Simulation summary

Q: What does DFT (PBEsol) give for the (013) surface of Pd2IrSbTe2 in Pnma?
A: The surface energy is 0.79 J m⁻².

Q: What does evGW0 from r2SCAN give for Zn4Be3H4Te5 in P1?
A: The minimum direct band gap (evGW0) is 3.33 eV.